Simulation summary

| Formula | Space group | System | Functional | Result |
|---|---|---|---|---|
| HfNb2VC4 | I4/mmm, #139 | (100) surface plane, 11.1 Å film | DFT (PBEsol) | surface energy 1.67 J/m^2 |
| BaSr4Ca8 | C2/m | (110) surface, 15.5 Å film | DFT (PBEsol) | D(E) averaged from about 0.2 eV below to about 0.2 eV above EF 1.381 states/eV per atom |
| W3GeSi5 | I4mm, #107 | (110) surface plane, 9.1 Å film | optB88-vdW | D(E) averaged from about 0.2 eV below to about 0.2 eV above EF 0.484 states/eV per atom |
| CuNbO3 | P-1 | (010) surface, 18.0 Å film | HSE06 hybrid DFT | electron affinity 3.76 eV |